Al2 Co4 Mo1 Ta1 (#123), under biaxial strain of +0.75% in the (001) plane; PBEsol+DMFT; largest paramagnetic-state d-shell local moment at long times 0.576 μ_B; max. instantaneous d moment 1.765 μ_B; quasiparticle mass enhancement 1.963
trifluorophosphine (PF3) (#40); GW (G0W0 from r²SCAN); strong-absorption onset (α = 10 μm⁻¹) 10.62 eV; extinction coefficient k at 589 nm 0.000
La4IrO7 (C2/m), at 6 GPa; vdW-DF-cx; atomic volume 14.6 Å³ per atom
HgScAu (P-62m); HSE; elastic stiffness coefficient c33 106.4 GPa; elastic stiffness coefficient c44 37.49 GPa; ν_H 0.343; longitudinal wave velocity of the polycrystalline aggregate 3.477 km/s; isotropic aggregate V_S 1.702 km/s; elastic Debye temperature θ_D 209.1 K
Ba2 Rh2 Zn1 (#15); mBEEF (remark: doubtful: it includes the strain energy of another functional's geometry); E_f -0.30 eV atom⁻¹
PbSn4Te5 (R-3m); TM; E_f -0.32 eV atom⁻¹
antifluorite dirubidium oxide, pressurized to 2 GPa; DFT-LDA; theoretical min. direct gap 2.217 eV
Co2 Ga2 Ir1 Mn2 Pd1 (#42); GGA-PBEsol; electronic DOS in a window of about ±0.4 eV centered on the Fermi energy 0.520 states/eV per atom; spin polarisation in the vicinity of the Fermi level 32.18 %; maximum spin magnetic moment on a single atom 3.298 μ_B; total-energy difference E − E(ordered P-4m2) 43.15 meV atom⁻¹